DFT results

Calculations on TlCu3In6SiTe13 in P1, No. 1 with an optimally tuned hybrid with spin-orbit coupling yield a calculated band gap of 1.36 eV.